First-principles data

* wurtzite-type CoO(0001) surface with a bridging OH coverage of 5.7 nm⁻² (model of the native oxide of Co), reaction O-H* + HfCl4 → O-HfCl3* + HCl at a full inhibitor layer of butylphosphonic acid (bound by BuPO3H2 → PC4H10O3* + H*; 2.8 per nm²), less one molecule per cell,, 1.40 nm² slab cell, gas phase at 10 Pa: transition-state theory on rev-vdW-DF2//r2SCAN+rVV10 (remark: not checked against measurements; a surface atom is drawn up, over an unknown barrier; from a constrained structure, not a true saddle; the separated products may be too high; this method nearly closes the oxide's gap; with estimated vibrations) log10 of the net rate per site in s⁻¹, ignoring competing reactions (150 °C) -4.3, log10 of the net rate per site in s⁻¹, ignoring competing reactions (250 °C) -1.0, log10 of the net rate per site in s⁻¹, ignoring competing reactions (350 °C) 1.3
* amorphous MoO3 with an OH density of 4.1 nm⁻², as a model of native Mo oxide, reaction MoCl5 → MoCl4* + Cl* at a full inhibitor layer of pyridine (bound by pyridine → C5H4N* + H*; 2.0 per nm²), lateral cell area: 1.46 nm²: r2SCAN+rVV10 (remark: not checked against measurements; a surface atom is drawn up, over an unknown barrier; its electronic state is in doubt; may be too low, as electrons probably enter the slab's coarsely sampled conduction band; one patch of a glass that a learned potential made) reaction energy (from the separated reactants to the adsorbed products) -2.33 eV
* bare W(110) surface, reaction Al(iBu)3 → Al(iBu)2* + iBu* (Al(iBu)3 = triisobutylaluminium) at a full inhibitor layer of (dimethylamino)trimethylsilane (bound by SiMe3(NMe2) → SiC5H14N* + ½ H2; 2.0 per nm²), less one molecule per cell,, 1.48 nm² slab cell, gas phase at 10 Pa: transition-state theory on r2SCAN+rVV10 (remark: not checked against measurements; from a constrained structure, not a true saddle; with estimated vibrations) Arrhenius activation energy of the reaction from the adsorbed state (250 °C) 0.04 eV, log10 of the prefactor of the reaction from the adsorbed state in s⁻¹ (250 °C) 13.1, log10 of the rate constant of the reaction from the adsorbed state in s⁻¹ (250 °C) 12.7, log10 of the reverse rate constant in s⁻¹ (250 °C) 11.4, log10 of the forward rate per site in s⁻¹, ignoring the reverse reaction (250 °C) 4.2
* bare Ru(0001) surface, reaction [C4H7O2]* + Ru(tmm)(CO)3 → [C4H7O2]Ru(tmm)(CO)2* + CO (Ru(tmm)(CO)3 = tricarbonyl(trimethylenemethane)ruthenium) at a full inhibitor layer of butanoic acid (bound by nPrCOOH → C4H7O2* + ½ H2; 6.3 per nm²), lateral cell area: 1.57 nm²: rev-vdW-DF2//r2SCAN+rVV10 (remark: not checked against measurements; from a constrained structure, not a true saddle) transition-state energy (relative to the separated reactants) 5.46 eV, activation barrier (from the adsorbed state) 5.76 eV
* OH-terminated amorphous HfO2 (6.7 OH nm⁻²), reaction O-H* + SiCl4 → O-SiCl3* + HCl, lateral cell area: 1.19 nm²: rev-vdW-DF2//r2SCAN+rVV10 (remark: not checked against measurements; one patch of a glass that a learned potential made) reaction energy (from the separated reactants to the adsorbed products) -1.00 eV, reaction energy (from the separated reactants to the separated products) -0.73 eV, desorption energy of the gaseous product 0.27 eV
* amorphous WO3 with 4.1 OH per nm² (a model of tungsten's native oxide), carrying the product of Ru(PhEt)(Et-chd) → Ru(PhEt)* + Et-chd, H2 adsorbed, lateral cell area: 1.46 nm²: transition-state theory on HSE06-D3(BJ)//r2SCAN+rVV10 (remark: not checked against measurements; one patch of a glass that a learned potential made; the precursor's own reaction is doubtful) log10 of the rate constant of molecular desorption in s⁻¹ (150 °C) 12.8, log10 of the rate constant of molecular desorption in s⁻¹ (250 °C) 12.9, log10 of the rate constant of molecular desorption in s⁻¹ (350 °C) 12.9, log10 of the rate constant of molecular desorption in s⁻¹ (450 °C) 12.9
* amorphous Al2O3 with 7.2 × 10¹⁴ F atoms/cm², reaction F* + Hf(MeCp)2Me(OMe) → Me* + Hf(MeCp)2F(OMe) (Hf(MeCp)2Me(OMe) = methoxo(methyl)bis(methylcyclopentadienyl)hafnium), 2.22 nm² slab cell, gas phase at 10 Pa: transition-state theory on HSE06-D3(BJ)//r2SCAN+rVV10 (remark: r2SCAN+rVV10 missed its lab check on sticking probabilities; a lower path may exist; an unconfirmed saddle; one patch of a glass that a learned potential made; the slab has a lower form; with estimated vibrations) log10 of the rate constant of the reaction from the adsorbed state in s⁻¹ (250 °C) -3.2
* hydroxylated rutile-type SnO2(110) with 4.7 μ1-OH and 4.7 μ2-OH per nm², reaction O-[C3H9Si]* + MoCl5 → O-MoCl4* + [C3H9Si]Cl at a full inhibitor layer of (dimethylamino)trimethylsilane (bound by SiMe3(NMe2) + H* → SiC3H9* + C2H7N; 2.3 per nm²), less one molecule per cell,, lateral cell area: 1.29 nm²: HSE06-D3(BJ)//r2SCAN+rVV10 (remark: not checked against measurements; a higher saddle may lie on the way; an unconfirmed saddle; sensitive to the slab's thickness) transition-state energy (relative to the separated reactants) 2.29 eV, activation barrier (from the adsorbed state) 3.88 eV
* bare Cu(100) surface, reaction [C4H9S]* + Hf(NMe2)4 → NMe2* + [C4H9S]Hf(NMe2)3* (Hf(NMe2)4 = tetrakis(dimethylamido)hafnium) at a full inhibitor layer of butanethiol (bound by BuSH → C4H9S* + ½ H2; 5.9 per nm²), lateral cell area: 1.01 nm²: optB88-vdW//r2SCAN+rVV10 (remark: not checked against measurements; a product has no bond to the surface, and might desorb; a surface atom is drawn up, over an unknown barrier) reaction energy (from the separated reactants to the adsorbed products) 0.90 eV
* bare Mo(110), reaction Mo(CO)6 → Mo(CO)5* + CO* at a full inhibitor layer of iodoethane (bound by EtI → C2H5* + I*; 2.6 per nm²), less one molecule per cell,, 1.54 nm² cell, gas at 10 Pa: transition-state theory on optB88-vdW//r2SCAN+rVV10 (remark: not checked against measurements; from a constrained structure, not a true saddle; other bonds change too; the inhibitors move aside, over an unknown barrier; the rate leaves out the wait in a deeper state, so may be far too fast; the top is only an upper limit; the top may be a constrained point on the way into the layer; with estimated vibrations) log10 of the reverse rate constant in s⁻¹ (250 °C) -8.1, log10 of the reaction probability per collision (250 °C) 0.0
* TiN(100) (clean surface), tetrakis(tert-butoxo)hafnium adsorbed, 1.78 nm² slab cell, gas phase at 10 Pa: transition-state theory on r2SCAN+rVV10 (remark: not checked against measurements) log10 of the equilibrium fractional coverage by the intact molecule, ignoring reactions (250 °C) 0.0
* Ge(100)-(2×1), with one H on each dimer atom, reaction Ge-H* + MoF6 → Ge-F* + MoHF5, 1.28 nm² cell: r2SCAN+rVV10 (remark: this method missed its lab check on barriers; a higher saddle may lie on the way; an electron probably moves on adsorption; the path was followed in a higher electronic state) activation barrier (from the adsorbed state) 0.98 eV
* silicon (100) surface, 2×1 dimer reconstruction, with one hydrogen atom on each dimer atom, reaction Si-H* + MoO2Cl2 → Si-(MoO2Cl2·H)*, 1.18 nm² slab cell, gas phase at 10 Pa: transition-state theory on rev-vdW-DF2//r2SCAN+rVV10 (remark: this method missed its lab check on sticking probabilities; a lower, reacted state exists; the product can fall back, so it assumes a further step that takes 1 s; with estimated vibrations) log10 of the net rate per site in s⁻¹, ignoring competing reactions (150 °C) -7.9, log10 of the net rate per site in s⁻¹, ignoring competing reactions (250 °C) -9.0, log10 of the net rate per site in s⁻¹, ignoring competing reactions (350 °C) -9.7, log10 of the net rate per site in s⁻¹, ignoring competing reactions (450 °C) -10.2
* α-cristobalite SiO2(101) with a surface NH2 density of 4.9 nm⁻², MoOCl4 adsorbed, lateral cell area: 1.63 nm²: r2SCAN+rVV10 (remark: the slab has a lower form; the surface is metastable, as it has a lower form) change in the cell's dipole moment on adsorption (positive if its positive end points outward) -0.79 e Å, zero-point correction to the adsorption energy 0.05 eV, harmonic entropy of adsorption (250 °C, 1 bar) -185 J/(mol K)
* AlN(0001), with NH2 on three in four of the top Al atoms and NH3 on the rest, carrying the product of Mo(C6H6)2 → Mo(C6H6)* + C6H6, reaction Mo(C6H6)* + H2 → Mo(H2)* + C6H6 (with the co-reactant's H-H bond parted), 1.00 nm² cell: rev-vdW-DF2//r2SCAN+rVV10 (remark: not checked against measurements; its electronic state is in doubt; the polar slab has an unscreened field; the precursor's own reaction is doubtful) reaction energy (from the separated reactants to the separated products) 2.11 eV
* NiSi(010) (bare, space group Pnma, shortest axis b), tricarbonyl(trimethylenemethane)ruthenium adsorbed on a full inhibitor layer of butanethiol (bound by BuSH → C4H9S* + H*; 4.4 per nm²), less one molecule per cell,, lateral cell area: 1.13 nm²: rev-vdW-DF2//r2SCAN+rVV10 (remark: not checked against measurements; a better pose may have been missed; includes a rearrangement of the surface; the reference layer relaxed to a lower form; the slab has a lower form) molecular adsorption energy (negative if bound) -0.20 eV
* OH-terminated amorphous InGaZnO4 (6.9 OH nm⁻²), reaction RuCp2 → Ru(C5H5)* + C5H5* (RuCp2 = bis(cyclopentadienyl)ruthenium), lateral cell area: 1.16 nm²: HSE06-D3(BJ)//r2SCAN+rVV10 (remark: r2SCAN+rVV10 missed its lab check on barriers; one patch of a glass that a learned potential made; other bonds change too; the saddle may be that of another motion; the slab has a lower form) activation barrier (from the adsorbed state) 2.69 eV, transition-state energy (relative to the separated reactants) 1.59 eV
* bare Co(0001) surface, reaction Ru(acac)2(CO)2 → Ru(acac)(CO)2* + acac* (Ru(acac)2(CO)2 = bis(acetylacetonato)dicarbonylruthenium), 1.47 nm² slab cell, gas phase at 10 Pa: transition-state theory on rev-vdW-DF2//r2SCAN+rVV10 (remark: this method missed its lab check on sticking probabilities; a higher saddle may lie on the way; crowded by its periodic images; the adsorbed molecule has a nearly broken bond) log10 of the rate constant of the reaction from the adsorbed state in s⁻¹ (250 °C) 5.9
* bare CoSi2(111) slab with a Si-Co-Si top trilayer, reaction HfCl4 → HfCl3* + Cl* at a full inhibitor layer of (dimethylamino)trimethylsilane (bound by SiMe3(NMe2) → SiC5H14N* + H*; 2.7 per nm²), less one molecule per cell,, lateral cell area: 1.10 nm²: r2SCAN+rVV10 (remark: not checked against measurements) reaction energy (from the separated reactants to the adsorbed products) -1.13 eV
* bare cubic TaN(100), distorted, reaction MoO2Br2 → MoO2Br* + Br*, 1.54 nm² slab cell, gas phase at 10 Pa: transition-state theory on r2SCAN+rVV10 (remark: this method missed its lab check on sticking probabilities; a structure isn't fully relaxed; other bonds change too; the ideal slab's distortion is peculiar to this cell; the product can fall back, so it assumes a further step that takes 1 s) log10 of the net rate per site in s⁻¹, ignoring competing reactions (150 °C) -4.1, log10 of the net rate per site in s⁻¹, ignoring competing reactions (250 °C) -3.2, log10 of the net rate per site in s⁻¹, ignoring competing reactions (350 °C) -2.6, log10 of the net rate per site in s⁻¹, ignoring competing reactions (450 °C) -2.1
* bare Rh(111) surface, reaction [C6H5N]H* + Hf(NMe2)4 → [C6H5N]Hf(NMe2)3* + HNMe2 (Hf(NMe2)4 = tetrakis(dimethylamido)hafnium) at a full inhibitor layer of aniline (bound by aniline → C6H6N* + ½ H2; 3.0 per nm²), lateral cell area: 0.99 nm²: optB88-vdW//r2SCAN+rVV10 (remark: not checked against measurements; its electronic state is in doubt; r2SCAN+rVV10's magnetism here may be an artefact) transition-state energy (relative to the separated reactants) -0.63 eV, activation barrier (from the adsorbed state) 0.70 eV, reaction energy (from the separated reactants to the adsorbed products) -1.36 eV, reaction energy (from the separated reactants to the separated products) -0.63 eV
* a-Si3N4 with 4.3 NH2/nm² and 4.3 NH/nm², reaction N-H* + Hf(NMe2)4 → N-Hf(NMe2)3* + HNMe2 (Hf(NMe2)4 = tetrakis(dimethylamido)hafnium) at a full inhibitor layer of (3-aminopropyl)triethoxysilane (bound by APTES → SiC9H22NO3* + H*; 1.7 per nm²), lateral cell area: 1.16 nm²: HSE06-D3(BJ)//r2SCAN+rVV10 (remark: not checked against measurements; an unconfirmed saddle; its edge-sharing tetrahedra may be unusually reactive; one patch of a glass that a learned potential made; the reference layer relaxed to a lower form; the slab has a lower form) transition-state energy (relative to the separated reactants) 0.00 eV, activation barrier (from the adsorbed state) 0.85 eV, shift of the transition-state energy by the inhibitor (inhibited less uninhibited surface, each at its best site) 0.93 eV
* Si0.5Ge0.5(100)-2×1 surface with one hydrogen atom bonded to each end of every dimer, reaction Ge-H* + MoO2Cl2 → Ge-MoO2Cl* + HCl, lateral cell area: 1.22 nm²: r2SCAN+rVV10 (remark: one random arrangement of the alloy) length of the new Mo-Ge bond in the product 2.57 Å